Simulation summary

SnCuO2 (P4mm), freestanding sheet, 1 monolayer / PBE+D3(BJ) / mean nearest-neighbour distance: 2.019 Å / thickness excluding van der Waals radii: 1.550 Å / cell parameter a: 3.817 Å